Calculated properties

[PBEsol on r2SCAN geometries] a vacancy of Ni in amorphous Ni55W45, mean over sites (remark: not checked against measurements; a learned potential made the glass; sites were chosen for an easy hop of the host's atom): barrier for a nearby nickel atom to jump into the vacant site = 0.79 eV